## SiH3N(C(CH3)(NCH(CH3)2))(CH(CH3)2) adsorbed on the (110) surface of CoSi2 terminated by both Co and Si
detailed balance with unit sticking on r2SCAN+rVV10//rev-vdW-DF2 results
remark: the same calculation in rev-vdW-DF2 missed its lab check on binding energies; a lower, chelated state may have been missed; some starts fell apart, so it may be short-lived
log10(k_des/s⁻¹) at 300 °C: 12.1
log10(k_des/s⁻¹) at 400 °C: 13.3

## C-type Y2O3, V_Y, at the Y site with 6 O neighbors (average distance 2.28 Å), spin moment 0 μB in the -1 charge state and 1 μB in the -2 charge state, with the -1 charge state in a metastable structure
r²SCAN results
remark: one charge is never the lowest (negative U); a lower electronic state was found; the host also self-traps holes; such energies were too low in their lab check
E_opt (vertical), hole photoionization to the valence band from charge -1: 0.67 eV

## adsorbed SiH3 on Mo(321) with preadsorbed Si at 5.4 atoms/nm², in-plane cell area 1.11 nm²
rev-vdW-DF2 results
remark: an adsorbed state may be short-lived
sum of net atomic Bader charges over the adsorbate: -0.39 e
ΔWF on adsorption: -0.07 eV
top harmonic vibrational frequency of the adsorbed species: 2136 cm-1

## gaseous 2-C5F8, name: octafluoro-2-pentyne
binary-encounter-Bethe (BEB) theory on G0W0 levels//ωB97X-D3(BJ) results
remark: not checked against measurements
Maxwellian electron-impact ionization rate coefficient at T_e = 2 eV: 5.5e-17 m³/s
Maxwellian electron-impact ionization rate coefficient at T_e = 3 eV: 7.8e-16 m³/s
Maxwellian electron-impact ionization rate coefficient at T_e = 5 eV: 8.3e-15 m³/s
Maxwellian electron-impact ionization rate coefficient at T_e = 10 eV: 6.6e-14 m³/s

## initially clean m-ZrO2(001) after O → 2 Cl exchange at 2.8 O/nm² (rearranged structure), surface area of 1.07 nm² per cell
RPBE//r2SCAN+rVV10 results
remark: a rebuilt layer, which a real surface needn't reach
ΔV_vac relative to the unmodified surface, referenced to the bulk-like potential in the slab interior: 0.35 eV

## amorphous InGaZnO_x (In/Ga/Zn molar ratio 2/1/1), O atom (neighbours Zn at 1.83 Å (which has 3 O), Zn at 1.95 Å (5 O), Zn at 1.97 Å (4 O); 2.78 Å from the defect) at interstitial H (charge -1; as H on metal; nearest metals In at 1.8 Å, In at 2.7 Å, Zn at 2.8 Å, Zn at 2.9 Å and Zn at 3.5 Å)
HSE06 on r2SCAN geometries results
remark: such values missed their lab check; a learned potential made the glass; usually not the lowest form at this charge
¹⁷O quadrupole coupling constant (C_Q): -4.08 MHz
quadrupole asymmetry parameter η: 0.75

## HfZrO4 (space group Pc, No. 7), F_O-H_i complex, O site, 1 Hf + 2 Zr neighbours at a mean 2.11 Å, net moment 1 μB at charge +1 and 0 μB at charge 0, metastable form at charge +1
HISS results
remark: one charge is never the lowest (negative U)
generalized coordinate change ΔQ, charge states +1/0: 3.41 amu^½ Å
maximum displacement of any atom between the q = +1 and q = 0 geometries: 0.55 Å

## single Au adatom at a densely packed step edge of Ta(110)
transition-state theory on RPBE with PBEsol's prefactor results
remark: the same calculation in r2SCAN+rVV10 missed its lab check on barriers
hopping rate per path for step descent at 25 °C: 1.7e+07 s⁻¹
hopping rate per path for step descent at 100 °C: 1.5e+08 s⁻¹
hopping rate per path for step descent at 250 °C: 1.8e+09 s⁻¹
hopping rate per path for step descent at 400 °C: 7e+09 s⁻¹

## amorphous Al2O3 on amorphous InGaZn4O7, Ga atom (bonded to 4 O at 1.82 to 1.86 Å; 2.9 Å from the defect's centre; 0.5 Å into the amorphous InGaZn4O7 from the interface) at interstitial O (charge 0; 0.3 Å into the amorphous Al2O3 from the interface) in a stack
HSE06 ΔSCF results
remark: atoms' shifts narrowly missed their lab check; one small model of the interface
Ga 2p core-level shift relative to the same atom in the defect-free structure: 0.01 eV

## TaSi2 (space group P6222, No. 180), isolated [10-10] wire in vacuum, 0.82 nm in diameter,, 30 atoms per unit cell, composition Ta10Si20, T = 300 K, transport along the wire axis
RPBE on rescaled r2SCAN geometries results
remark: not checked against measurements
Sharvin conductance: 2.77 G₀
Sharvin conductance per unit cross section G_Sh/A: 0.402 ×10¹⁵ S/m²
(G_bal/A)/(G_bal/A)_bulk: 1.14
conductivity ratio σ/σ_bulk assuming equal, constant relaxation times: 0.909

## Cu diffusion along the coincidence interface of Rh(111) with Si-terminated 3C-SiC(111), coincidence-site match of 4:3 surface cells, θ = 30°, SiC strain 0.7%, 0.7%
GGA-PBEsol results
remark: the same calculation in r2SCAN missed its lab check; an idealized interface; may depend on the cell's width
activation energy in the easiest direction minus the bulk value: -0.51 eV
activation energy in the easiest direction minus the bulk value, plus the segregation energy: -0.71 eV

## aqueous complexation of [B(C2H3O2)(OH)2] by C2H4O2 to produce [B(C2H3O2)2(OH)(H2O)], ligand, in any protonation state: acetate
ωB97M-V/C-PCM//B3LYP-D4 with no outer waters results
remark: not checked against measurements, and ωB97M-V/SMD's mean absolute error on binding constants is 9.3 log units
log K value for the reaction at 25 °C: -7.5